Computed values

According to r²SCAN+rVV10, cubic ZrIr₃ (100) on tetragonal CdZnTe₂ (001) [zincblende (100)] has a shortest distance across of 2.49 Å and an interface dipole of 0.420 eV.

According to r²SCAN+rVV10, P63/mmc NbSe2(0001) on P21/c ZrO2(110) has a shortest distance across of 2.92 Å and an interface dipole of 0.134 eV.